Calculated properties

AuCu3-type YIn3 [No. 221]; PET-MAD-S 1.6 (machine-learned potential); Voigt–Reuss–Hill shear modulus: 26.77 GPa; modulus of elasticity (Hill average): 68.81 GPa; C11: 81.29 GPa; C12: 39.47 GPa; C44: 31.58 GPa; Poisson's ratio from the Hill-averaged bulk and shear moduli: 0.285